{"compound": "CLa3Sn", "space_group": "Pm-3m", "method": "r2SCAN meta-GGA", "Im ε_inter at ħω = 0.5 eV": 6.1, "Im ε_inter at ħω = 0.75 eV": 19, "Im ε_inter at ħω = 1 eV": 33, "Im ε_inter at ħω = 1.25 eV": 15, "Im ε_inter at ħω = 1.5 eV": 12, "Im ε_inter at ħω = 2 eV": 13}
{"compound": "BBiS4Sn", "space_group": "P21", "method": "HSE06 hybrid DFT", "theoretical direct band gap [eV]": 2.22, "bandgap calculated with spin–orbit coupling (SOC) [eV]": 1.86, "theoretical smallest direct gap including spin–orbit coupling (SOC) [eV]": 1.89}
{"compound": "Na3Ce2MnSe6", "space_group": "C2/m", "method": "r²SCAN+rVV10", "magnetic moment [μB per atom]": 0.00}
{"compound": "Cr2O8ScY", "space_group": "F222", "method": "r²SCAN+U", "ΔH_f [eV atom⁻¹]": -2.70}